{"formula": "ordered Ta₀.₅Nb₀.₅Ir₅", "sg": "C2/m", "xc": "DFT-HSE06", "remark": "without LO-TO splitting", "ω_max(Γ) [cm^-1]": 232}
{"formula": "C₆H₈S₄", "sg": "P1", "case": "at 4 gigapascals", "xc": "HISS", "remark": "doubtful", "hole effective mass m_h* harmonically averaged over directions [m_e]": 1.995}
{"formula": "FeNi₂O₆Ta", "sg": "R3", "xc": "DFT-PBEsol", "formation energy [eV/atom]": -1.58}
{"formula": "Al₃Cd₂VZn", "sg": "C2/m", "xc": "DFT-PBEsol", "lowest zone-center optical phonon frequency (negative if imaginary) [cm^-1]": 28.22}